{"compound": "Fe5MnNi6", "space_group": "Immm", "method": "r²SCAN", "net spin moment [μB/atom]": 1.8}
{"compound": "Mn2Au5Si", "space_group": "Pbam", "method": "DFT-LDA", "net spin moment [μB/atom]": 1.0}